Relaxed structures from a DFT study of As on Zn's site in Zn2SnO4 (P4122)

They can include metastable forms and reference structures, such as a clean host or a free molecule. Learned potentials proposed many of the starting structures, and made any amorphous part.

A periodic cell (AsO64Sn16Zn31, charge +3), relaxed in r2SCAN with forces of up to 0.40 eV/Å left:
112
Lattice="6.133 6.133 -8.6148 6.133 -6.133 -8.6148 -6.133 6.133 -8.6148" pbc="T T T"
O 6.04 4.597 -23.637
Zn 4.707 6.116 -23.623
O 4.54 3.204 -21.612
O 4.566 6.084 -21.587
Zn 6.125 4.738 -21.518
O 7.708 3.198 -21.441
Zn 4.574 7.685 -20.426
Sn 7.557 3.071 -19.374
O 2.928 4.542 -19.448
O 6.194 4.568 -19.433
O 2.864 1.566 -19.268
O 6.187 1.561 -19.29
O 9.07 1.574 -19.277
O 2.921 7.713 -19.295
Zn 4.592 4.608 -18.296
O 1.364 2.805 -17.286
O 7.768 2.942 -17.304
O 1.56 6.191 -17.293
O 1.579 9.083 -17.318
O 4.521 0.025 -17.186
O 1.344 0.227 -17.226
O 10.917 0.222 -17.237
Zn 6.132 1.331 -17.231
Sn 3.098 1.427 -17.225
Sn 9.17 1.431 -17.234
O 4.496 2.941 -17.158
O 4.56 6.197 -17.166
Sn 3.066 7.569 -17.225
Zn 1.546 4.678 -16.081
Zn 1.528 10.629 -16.087
O -0.015 1.563 -15.371
O 3.195 1.574 -15.185
O 6.076 1.561 -15.173
O 9.397 1.565 -15.191
O 3.201 7.712 -15.155
Zn 4.757 -0.013 -15.067
Sn 4.706 3.071 -15.087
Zn 4.756 6.142 -15.079
Zn -1.387 6.159 -15.07
O -0.057 7.709 -15.135
Sn -1.44 9.197 -15.071
O 3.189 -1.575 -14.999
O 6.069 -1.566 -15.021
O 9.349 -1.551 -14.999
Sn -1.453 3.093 -15.047
O 3.195 4.544 -14.997
O -0.076 4.556 -15.017
O 6.069 4.568 -15.03
Zn 7.672 1.558 -14
Zn 1.558 7.688 -14.001
Zn 1.662 1.554 -13.941
O 4.559 -2.932 -12.998
O 4.556 -0.061 -12.982
O -1.572 3.184 -13.013
O 4.556 3.197 -13.02
O -1.574 6.073 -12.974
O 4.583 6.068 -12.963
Sn 3.059 -1.438 -12.924
Zn 6.13 -1.361 -12.94
Sn 9.196 -1.435 -12.917
O 1.549 -0.066 -12.883
O 7.705 -0.059 -12.873
O 7.723 3.203 -12.85
Sn 3.074 4.695 -12.925
Zn 6.138 4.737 -12.945
Zn 0.001 4.772 -12.909
O 1.576 6.072 -12.866
O 7.701 -2.95 -12.842
O 1.572 3.202 -12.848
Zn 4.473 7.688 -11.902
Zn 4.574 1.553 -11.845
Zn -1.543 7.69 -11.848
O 2.934 -1.588 -10.852
Sn 7.585 -3.033 -10.811
O 6.205 -1.576 -10.832
Zn 1.373 0.01 -10.767
Zn 7.517 0.026 -10.778
Sn 1.431 3.061 -10.766
Sn 7.572 3.064 -10.777
O -3.218 4.582 -10.847
O 0.063 4.566 -10.828
O 2.941 4.558 -10.849
O 6.224 4.596 -10.826
Zn 1.373 6.121 -10.78
O 0.059 1.566 -10.713
O 2.93 1.579 -10.692
O 6.189 1.576 -10.711
O 6.15 -4.567 -10.471
Zn 4.583 -1.452 -9.767
Zn 4.603 4.494 -9.762
Zn -1.551 4.528 -9.701
O 1.57 0.063 -8.68
O 1.579 2.922 -8.703
O 1.612 6.161 -8.662
As 6.127 -4.669 -8.613
O 4.765 -3.323 -8.568
O 4.57 0.06 -8.554
Zn -0.001 1.371 -8.616
Sn 3.063 1.437 -8.624
Zn 6.132 1.393 -8.616
O -1.582 2.921 -8.53
O 4.553 2.949 -8.53
Zn 1.538 -1.525 -7.55
Zn 1.551 4.53 -7.532
O 3.211 1.58 -6.554
O -0.063 1.566 -6.52
Sn -1.433 3.063 -6.465
O 3.205 -1.594 -6.398
Zn 1.556 1.55 -5.424
Sn 3.064 -1.433 -4.313
O 1.563 -0.048 -4.26
Zn 1.424 -0.019 -2.225

A periodic cell (AsO64Sn16Zn31, charge +1), relaxed in r2SCAN with forces of up to 0.35 eV/Å left:
112
Lattice="6.133 6.133 -8.6148 6.133 -6.133 -8.6148 -6.133 6.133 -8.6148" pbc="T T T"
O 6.049 4.59 -23.641
Zn 4.687 6.126 -23.606
O 4.552 3.204 -21.624
O 4.555 6.069 -21.559
O 7.704 3.203 -21.458
Zn 6.131 4.757 -21.532
O 2.933 4.555 -19.469
Sn 7.553 3.073 -19.391
O 6.186 4.571 -19.444
O 2.921 1.546 -19.306
O 6.194 1.555 -19.329
O 9.06 1.581 -19.285
O 2.925 7.72 -19.3
Zn 4.579 4.585 -18.305
O 7.72 0.05 -17.281
O 7.674 2.927 -17.316
O 1.691 2.989 -17.337
O 1.564 6.209 -17.289
O 1.577 9.072 -17.315
O 4.546 0.048 -17.181
O 1.496 0.092 -17.238
O 10.765 0.086 -17.216
As 0 1.331 -17.226
Zn 6.132 1.363 -17.23
Sn 3.11 1.466 -17.243
Sn 9.16 1.466 -17.216
O 4.562 6.195 -17.177
Sn 3.068 7.576 -17.231
O 4.592 2.929 -17.148
Zn 1.572 4.613 -16.145
Zn 1.551 10.651 -16.107
O 9.343 1.546 -15.153
O 3.205 1.579 -15.175
O 3.204 7.714 -15.163
Zn 4.75 -0.001 -15.067
O -0.076 1.532 -15.094
O 6.073 1.556 -15.132
Sn -1.458 3.077 -15.071
Sn 4.71 3.07 -15.074
Zn -1.371 6.139 -15.082
Zn 4.756 6.135 -15.081
O -0.057 7.707 -15.133
Sn -1.436 9.2 -15.076
O 3.2 -1.573 -14.992
O 6.068 -1.563 -15.021
O 9.341 -1.56 -14.991
O -0.061 4.551 -15.033
O 3.212 4.556 -14.994
O 6.077 4.57 -15.019
Zn 1.595 1.559 -13.969
Zn 7.673 1.55 -13.98
Zn 1.56 7.688 -14.004
O 4.553 -2.923 -13.011
O 4.559 -0.062 -12.973
O -1.579 3.198 -13.01
O 4.559 3.202 -13.007
O -1.563 6.066 -12.988
O 4.565 6.069 -12.979
Sn 3.06 -1.439 -12.918
Zn 6.126 -1.374 -12.922
Sn 9.193 -1.442 -12.914
O 1.564 -0.063 -12.871
O 7.695 -0.067 -12.858
Sn 3.069 4.693 -12.929
Zn 0.005 4.759 -12.924
Zn 6.132 4.757 -12.93
O 1.572 6.071 -12.874
O 7.71 -2.933 -12.839
O 1.577 3.208 -12.838
O 7.713 3.206 -12.836
Zn -1.541 7.682 -11.865
Zn 4.536 7.692 -11.88
Zn -1.558 1.561 -11.828
Zn 4.571 1.554 -11.843
O 2.919 -1.575 -10.853
O -3.213 4.575 -10.857
O 2.931 4.56 -10.855
Sn 7.587 -3.056 -10.78
O 6.192 -1.581 -10.814
Zn 1.375 0.002 -10.767
Zn 7.501 0.007 -10.765
Sn 1.434 3.066 -10.766
Sn 7.566 3.067 -10.768
O 0.062 4.569 -10.827
O 6.214 4.591 -10.82
Zn 1.381 6.13 -10.78
O 0.06 1.567 -10.712
O 2.927 1.581 -10.685
O 6.188 1.574 -10.713
Zn 4.56 -1.518 -9.703
Zn 4.579 4.519 -9.737
Zn -1.553 4.562 -9.703
O 1.569 0.062 -8.671
O 1.576 2.932 -8.698
O 4.567 0.077 -8.557
Zn -0.001 1.373 -8.615
Sn 3.062 1.443 -8.617
Zn 6.132 1.388 -8.616
O 4.438 -3.139 -8.511
O -1.578 2.932 -8.536
O 4.554 2.939 -8.53
Zn 1.552 -1.549 -7.544
Zn 1.55 4.562 -7.531
O -0.062 1.568 -6.52
O 3.207 1.586 -6.549
Sn -1.436 3.066 -6.468
O 3.197 -1.578 -6.379
Zn 1.557 1.562 -5.404
Sn 3.071 -1.44 -4.32
O 1.575 -0.065 -4.292
Zn 1.438 -0.003 -2.247
O 0.077 1.533 -2.152

A periodic cell (AsO64Sn16Zn31, charge +2, atomic moments summing to 0.9 μB), relaxed in r2SCAN with forces of up to 0.21 eV/Å left:
112
Lattice="6.133 6.133 -8.6148 6.133 -6.133 -8.6148 -6.133 6.133 -8.6148" pbc="T T T"
O 6.044 4.592 -23.644
Zn 4.696 6.119 -23.622
O 4.546 3.203 -21.621
O 4.563 6.077 -21.581
O 7.708 3.2 -21.452
Sn 3.065 4.696 -21.532
Zn 6.129 4.744 -21.528
Zn 4.574 7.69 -20.438
O 2.938 4.551 -19.459
Sn 7.557 3.068 -19.386
O 6.192 4.568 -19.44
O 2.897 1.557 -19.288
O 6.191 1.557 -19.311
O 9.071 1.576 -19.289
O 2.925 7.715 -19.297
Zn 4.591 4.598 -18.297
O 1.544 2.898 -17.309
O 7.719 2.939 -17.315
O 1.566 6.199 -17.294
O 1.58 9.073 -17.322
O 4.539 0.038 -17.182
O 1.427 0.153 -17.231
O 10.838 0.152 -17.235
Sn 3.111 1.449 -17.234
Zn 6.134 1.354 -17.231
Sn 9.154 1.45 -17.234
O 4.547 2.938 -17.151
O 4.565 6.197 -17.171
Sn 3.071 7.571 -17.228
Zn 1.563 4.636 -16.123
Zn 1.54 10.635 -16.103
O -0.046 1.549 -15.242
O 3.196 1.575 -15.178
O 6.075 1.559 -15.153
O 9.37 1.558 -15.18
O 3.206 7.712 -15.16
Zn 4.755 -0.009 -15.066
Sn -1.462 3.093 -15.058
Sn 4.708 3.068 -15.078
Zn 4.758 6.139 -15.079
Zn -1.378 6.15 -15.076
O -0.056 7.708 -15.135
Sn -1.438 9.196 -15.075
O 3.195 -1.578 -14.998
O 6.071 -1.566 -15.018
O 9.345 -1.558 -14.999
O 3.205 4.548 -14.996
O -0.067 4.554 -15.031
O 6.073 4.568 -15.026
Zn 1.609 1.552 -13.965
Zn 7.676 1.553 -13.994
Zn 1.563 7.686 -14.004
O 4.559 -2.931 -13.004
O 4.559 -0.064 -12.978
O -1.576 3.191 -13.014
O 4.556 3.198 -13.013
O -1.57 6.068 -12.983
O 4.577 6.064 -12.97
Sn 3.063 -1.44 -12.923
Zn 6.13 -1.367 -12.926
O 1.557 -0.068 -12.881
O 7.703 -0.064 -12.867
Sn 3.071 4.692 -12.928
Zn 6.136 4.74 -12.937
Zn 0.003 4.766 -12.921
O 1.574 6.069 -12.872
O 7.708 -2.942 -12.838
O 1.573 3.201 -12.847
O 7.72 3.202 -12.846
Zn -1.539 7.685 -11.86
Zn 4.525 7.685 -11.889
Zn 4.571 1.551 -11.845
O 2.927 -1.584 -10.855
O -3.211 4.574 -10.852
O 2.937 4.555 -10.854
Sn 7.596 -3.041 -10.793
O 6.199 -1.581 -10.818
Zn 1.375 0.006 -10.771
Zn 7.51 0.017 -10.773
Sn 1.431 3.063 -10.77
Sn 7.571 3.062 -10.778
O 0.062 4.567 -10.831
O 6.222 4.591 -10.822
Zn 1.379 6.124 -10.783
O 0.059 1.566 -10.715
O 2.928 1.579 -10.691
O 6.189 1.574 -10.713
O 6.182 -4.587 -10.612
Zn 4.569 -1.499 -9.725
Zn -1.55 4.545 -9.698
Zn 4.593 4.504 -9.749
O 1.568 0.066 -8.68
O 1.58 2.927 -8.705
O 1.596 6.171 -8.667
As 6.134 -4.741 -8.619
O 4.566 0.066 -8.556
Zn 0 1.375 -8.616
Sn 3.062 1.438 -8.623
Zn 6.132 1.382 -8.616
O 4.587 -3.232 -8.542
O -1.579 2.927 -8.53
O 4.553 2.942 -8.531
Zn 1.539 -1.533 -7.555
Zn 1.55 4.545 -7.537
O 3.208 1.583 -6.553
O -0.059 1.567 -6.519
Sn -1.431 3.064 -6.465
O 3.193 -1.582 -6.393
Zn 1.558 1.556 -5.411
Sn 3.067 -1.439 -4.319
O 1.569 -0.058 -4.271
Zn 1.439 -0.018 -2.231

A periodic cell (AsO64Sn16Zn31, charge +3), relaxed in r2SCAN with forces of up to 0.20 eV/Å left:
112
Lattice="6.133 6.133 -8.6148 6.133 -6.133 -8.6148 -6.133 6.133 -8.6148" pbc="T T T"
Zn 4.677 6.069 -23.707
O 6.07 4.584 -23.618
O 4.55 3.208 -21.62
O 4.585 6.067 -21.608
O 7.699 3.274 -21.461
Zn 6.069 4.676 -21.522
Zn 4.553 7.678 -20.455
O 2.932 4.557 -19.462
O 6.202 4.573 -19.453
Sn 7.572 3.059 -19.376
O 2.921 1.582 -19.315
O 6.194 1.563 -19.323
O 9.073 1.588 -19.307
O 2.927 7.716 -19.3
Zn 4.558 4.588 -18.307
O 1.53 0.069 -17.255
O 7.705 0.053 -17.286
Sn 3.026 1.418 -17.281
O 1.549 2.906 -17.312
O 7.726 2.934 -17.304
O 1.57 6.194 -17.29
O 1.582 9.056 -17.314
O 10.711 0.064 -17.161
Zn 6.13 1.366 -17.232
Sn 9.198 1.435 -17.233
O 4.571 6.184 -17.167
Zn 0.006 7.504 -17.23
Sn 3.071 7.564 -17.232
O 4.531 0.071 -17.126
O 4.487 2.893 -17.083
Zn 1.55 4.592 -16.181
Zn 1.55 10.68 -16.157
O 3.215 7.713 -15.157
Zn 4.828 -0.054 -15.083
O 6.028 1.567 -15.121
O 9.41 1.563 -15.148
Sn -1.465 3.118 -15.063
Sn 4.745 3.124 -15.06
Zn -1.38 6.153 -15.073
Zn 4.781 6.163 -15.082
O -0.049 7.699 -15.123
Sn -1.427 9.191 -15.08
O 3.212 -1.562 -14.992
O 9.343 -1.583 -14.99
O 2.94 1.604 -15.032
O -0.04 4.544 -14.993
O 3.191 4.525 -14.986
O 6.093 4.597 -15.008
O 0.127 1.585 -14.928
As 1.563 1.558 -14
Zn 7.692 1.572 -13.98
Zn 1.568 7.696 -14.021
O 1.581 0.129 -13.063
O 4.569 -2.928 -13.011
O 4.539 -0.034 -13.004
O 1.601 2.939 -12.965
O -1.561 3.212 -13.005
O 4.52 3.194 -13.014
O -1.588 6.1 -12.978
O 4.595 6.096 -12.987
Sn 3.117 -1.462 -12.939
Zn 6.146 -1.368 -12.921
Sn 9.188 -1.426 -12.918
O 7.7 -0.045 -12.877
Sn 3.12 4.749 -12.942
Zn -0.058 4.835 -12.917
Zn 6.16 4.782 -12.913
O 1.566 6.032 -12.88
O 7.712 -2.912 -12.844
O 7.712 3.214 -12.841
Zn 4.586 1.558 -11.818
Zn -1.567 7.709 -11.847
O 2.894 -1.519 -10.886
O 0.073 4.531 -10.875
O 2.895 4.486 -10.918
O 6.207 -4.565 -10.755
Sn 7.565 -3.05 -10.787
O 6.182 -1.56 -10.831
Zn 7.512 0.011 -10.77
Sn 7.564 3.069 -10.767
O -3.206 4.568 -10.845
O 6.184 4.57 -10.83
Zn 1.378 6.122 -10.764
O 0.075 1.526 -10.744
O 2.903 1.548 -10.685
O 6.192 1.57 -10.711
Sn 1.42 3.027 -10.712
Zn 1.371 -0.034 -10.638
Zn 4.59 -1.544 -9.69
Zn -1.567 4.565 -9.696
Zn 4.585 4.552 -9.693
Zn 6.105 -4.768 -8.743
O 1.581 2.921 -8.679
O 4.568 0.047 -8.55
O 1.569 0.066 -8.625
Zn -0.003 1.373 -8.593
Sn 3.078 1.43 -8.595
O 4.62 -3.243 -8.498
O -1.564 2.927 -8.54
O 4.554 2.928 -8.535
Zn 1.57 -1.548 -7.52
Zn 1.573 4.564 -7.524
O -0.046 1.576 -6.515
O 3.219 1.583 -6.538
Sn -1.42 3.062 -6.47
O 3.203 -1.565 -6.371
O -0.038 4.55 -6.399
Zn 1.569 1.573 -5.385
Sn 3.056 -1.419 -4.299
O 1.573 -0.044 -4.256
Zn -1.539 1.574 -3.246
Zn 1.379 -0.006 -2.179

A periodic cell (AsO64Sn16Zn31, charge +1), relaxed in r2SCAN with forces of up to 0.17 eV/Å left:
112
Lattice="6.133 6.133 -8.6148 6.133 -6.133 -8.6148 -6.133 6.133 -8.6148" pbc="T T T"
Zn 4.667 6.089 -23.69
O 6.057 4.571 -23.631
O 4.54 3.197 -21.624
O 4.541 6.06 -21.577
O 7.703 3.244 -21.472
Zn 6.069 4.702 -21.53
Zn 4.555 7.685 -20.448
O 2.916 4.546 -19.459
O 6.201 4.578 -19.461
O 6.225 1.57 -19.365
Sn 7.581 3.077 -19.396
O 2.928 1.571 -19.334
O 9.083 1.594 -19.319
O 2.913 7.703 -19.294
Zn 4.572 4.582 -18.319
O 4.632 0.038 -17.258
O 1.581 0.074 -17.264
Sn 3.136 1.412 -17.296
Zn 6.171 1.373 -17.261
O 1.587 2.881 -17.303
O 7.755 2.949 -17.335
O 1.559 6.176 -17.276
O 1.567 9.05 -17.313
O 10.722 0.066 -17.166
Sn 9.218 1.441 -17.25
O 4.607 2.94 -17.199
O 4.557 6.185 -17.172
Sn 3.057 7.556 -17.226
Zn 1.556 4.551 -16.164
Zn 1.543 10.697 -16.164
O 3.446 1.492 -15.28
O 6.172 1.582 -15.17
O 9.355 1.569 -15.17
O 3.202 7.703 -15.157
Zn 4.845 0 -15.126
Sn -1.483 3.089 -15.059
Sn 4.771 3.062 -15.119
Zn -1.372 6.125 -15.073
Zn 4.746 6.136 -15.079
O -0.061 7.691 -15.124
Sn -1.438 9.187 -15.078
O 3.193 -1.575 -14.999
O 9.327 -1.587 -14.986
O -0.058 4.529 -15.005
O 3.197 4.49 -14.998
O 6.083 4.59 -15.022
O -0.097 1.527 -14.948
As 1.534 1.557 -14.019
Zn 7.721 1.554 -13.979
Zn 1.562 7.684 -14.004
O 4.55 -2.925 -13.013
O 4.543 -0.051 -12.984
O -1.603 3.207 -12.995
O 4.539 3.178 -13.033
O -1.578 6.074 -12.979
O 4.561 6.059 -12.99
Sn 3.074 -1.435 -12.946
Zn 6.123 -1.373 -12.919
Sn 9.174 -1.449 -12.911
O 7.688 -0.065 -12.862
O 1.492 0.025 -12.933
Sn 3.078 4.676 -12.942
Zn -0.03 4.784 -12.9
Zn 6.131 4.755 -12.922
O 1.575 6.041 -12.887
O 7.694 -2.932 -12.838
O 1.495 3.143 -12.802
O 7.702 3.206 -12.835
Zn -1.546 7.689 -11.852
Zn 4.573 1.557 -11.836
O 2.911 -1.529 -10.884
O 2.926 4.529 -10.877
Sn 7.563 -3.075 -10.768
O 6.184 -1.578 -10.82
Zn 7.501 -0.009 -10.762
Sn 7.556 3.059 -10.768
O -3.221 4.553 -10.845
O 0.065 4.573 -10.829
O 6.184 4.562 -10.825
Zn 1.403 6.135 -10.785
O 6.194 -4.578 -10.725
Zn 1.358 -0.002 -10.71
O 0.049 1.561 -10.707
O 2.903 1.57 -10.681
O 6.182 1.557 -10.708
Sn 1.414 3.07 -10.712
Zn 4.573 -1.558 -9.698
Zn -1.565 4.542 -9.71
Zn 4.575 4.569 -9.694
Zn 6.146 -4.768 -8.651
O 1.562 0.064 -8.652
O 1.576 2.925 -8.67
O 1.605 6.186 -8.694
O 4.56 0.045 -8.554
Zn -0.014 1.368 -8.599
Sn 3.068 1.428 -8.606
Zn 6.131 1.363 -8.613
O 4.604 -3.224 -8.509
O -1.585 2.915 -8.532
O 4.549 2.924 -8.532
Zn 1.559 -1.553 -7.535
Zn 1.56 4.586 -7.536
O -0.068 1.569 -6.513
O 3.206 1.57 -6.541
Sn -1.441 3.067 -6.468
O 3.191 -1.566 -6.37
O -0.056 4.561 -6.408
Zn 1.552 1.557 -5.388
Sn 3.048 -1.427 -4.296
O 1.555 -0.056 -4.254
Zn -1.54 1.549 -3.259
Zn 1.372 -0.013 -2.155

A periodic cell (AsO64Sn16Zn31, charge +2, atomic moments summing to 0.9 μB), relaxed in r2SCAN with forces of up to 0.23 eV/Å left:
112
Lattice="6.133 6.133 -8.6148 6.133 -6.133 -8.6148 -6.133 6.133 -8.6148" pbc="T T T"
Zn 4.691 6.084 -23.698
O 6.071 4.575 -23.624
O 4.553 3.202 -21.617
O 4.575 6.068 -21.596
O 7.702 3.248 -21.456
Zn 6.082 4.691 -21.526
Zn 4.562 7.684 -20.453
O 2.926 4.553 -19.464
O 6.201 4.577 -19.454
Sn 7.569 3.063 -19.379
O 2.924 1.574 -19.316
O 6.197 1.564 -19.323
O 9.07 1.587 -19.3
O 2.926 7.708 -19.3
Zn 4.564 4.581 -18.31
O 1.552 0.068 -17.261
O 7.708 0.056 -17.282
Sn 3.061 1.425 -17.275
O 1.563 2.904 -17.307
O 7.725 2.929 -17.31
O 1.567 6.187 -17.283
O 1.576 9.053 -17.314
O 4.554 0.056 -17.153
O 10.715 0.064 -17.161
Zn 6.133 1.366 -17.23
Sn 9.203 1.433 -17.229
O 4.565 6.184 -17.172
Zn 0.002 7.501 -17.228
Sn 3.064 7.564 -17.231
O 4.53 2.911 -17.12
Zn 1.553 4.58 -16.164
Zn 1.552 10.686 -16.157
O 9.381 1.567 -15.151
O 3.209 7.707 -15.156
Zn 4.808 -0.037 -15.082
O 3.114 1.562 -15.121
O 6.054 1.564 -15.127
Sn -1.46 3.096 -15.062
Sn 4.728 3.095 -15.073
Zn -1.374 6.14 -15.071
Zn 4.765 6.149 -15.081
O -0.053 7.695 -15.123
Sn -1.431 9.191 -15.073
O 3.208 -1.571 -14.991
O 9.34 -1.581 -14.991
O 0.037 1.551 -14.978
O -0.048 4.542 -14.995
O 3.194 4.528 -14.983
O 6.084 4.585 -15.016
As 1.571 1.573 -13.998
Zn 7.692 1.561 -13.987
Zn 1.564 7.69 -14.01
O 4.563 -2.933 -13.007
O 4.54 -0.045 -12.988
O 1.557 0.056 -13.002
O -1.572 3.211 -13.002
O 4.529 3.193 -13.016
O -1.582 6.086 -12.975
O 4.579 6.083 -12.982
Sn 3.097 -1.461 -12.933
Zn 6.138 -1.369 -12.919
Sn 9.194 -1.436 -12.921
O 7.699 -0.055 -12.87
O 1.569 3.083 -12.87
Sn 3.095 4.718 -12.926
Zn -0.04 4.811 -12.904
Zn 6.145 4.768 -12.919
O 1.568 6.047 -12.872
O 7.709 -2.92 -12.838
O 7.707 3.207 -12.839
Zn 4.579 1.56 -11.825
Zn -1.559 7.696 -11.845
O 2.904 -1.535 -10.874
O 2.913 4.522 -10.879
Sn 7.565 -3.061 -10.775
O 6.183 -1.567 -10.826
Zn 7.508 0.004 -10.766
Sn 7.563 3.062 -10.766
O -3.21 4.56 -10.845
O 0.066 4.552 -10.843
O 6.187 4.566 -10.828
Zn 1.383 6.129 -10.762
O 6.202 -4.572 -10.738
Zn 1.375 -0.022 -10.678
O 0.073 1.542 -10.729
O 2.907 1.556 -10.681
O 6.187 1.563 -10.709
Sn 1.426 3.052 -10.715
Zn 4.583 -1.554 -9.689
Zn -1.567 4.56 -9.693
Zn 4.584 4.559 -9.69
Zn 6.121 -4.765 -8.702
O 1.579 2.921 -8.675
O 4.565 0.045 -8.551
O 1.569 0.061 -8.639
Zn -0.005 1.369 -8.6
Sn 3.076 1.43 -8.599
O 4.604 -3.235 -8.504
O -1.57 2.92 -8.534
O 4.555 2.926 -8.529
Zn 1.565 -1.556 -7.526
Zn 1.565 4.57 -7.525
O -0.054 1.567 -6.514
O 3.214 1.575 -6.538
Sn -1.428 3.06 -6.466
O 3.203 -1.569 -6.371
O -0.048 4.554 -6.398
Zn 1.563 1.563 -5.385
Sn 3.057 -1.429 -4.298
O 1.567 -0.054 -4.256
Zn -1.546 1.561 -3.237
Zn 1.38 -0.011 -2.168
